First-principles data

## HfZr2S3Te3 (P1), ultrathin sheet, 3-layer-thick film
r2SCAN+D3(BJ) results
electron affinity (EA): 5.08 eV

## In2Al2BAs5 (R3m), (11-20) face, d_slab = 4.0 Å
DFT (PBEsol) results
electron affinity (EA): 3.85 eV

## Na5InO4 (Pmmn), (010) face, d_slab = 7.6 Å
HSE06 hybrid DFT results
electron affinity (EA): 1.80 eV

## InGaAs2 (Pmc21), (010) surface, 21.6 Å film
MGGAC results
electron affinity (EA): 3.94 eV